crystal	space group	theory	remark	formation energy [eV/atom]
Ca2Co3Ag	R-3m	r²SCAN	-	0.1
AlInGa4P4Sb2	P1	HSE	-	-0.4
Sc4Sb2AsTe	Cmmm	SG4	-	-1.2
Y2ZrAs3	I4/mmm	BEEF-vdW	-	-1.3
BaSrS2O8	R-3	r²SCAN	-	-2.4
Sr2Ga3Al4Si	P-4m2	DFT-LDA	doubtful: it includes the strain energy of another functional's geometry	-0.4
In3Al2As2Bi3	Imm2	PET-OMAD-S+D3(BJ) (machine-learned potential)	-	0.1
La2CuAuZn4SnGe	Amm2	PET-OMAD-S (machine-learned potential)	-	-0.5